First-principles data

According to rev-vdW-DF2, the gallium sulfide GaS [C2/m, #12] has a conduction-band effective mass of 0.27 mₑ.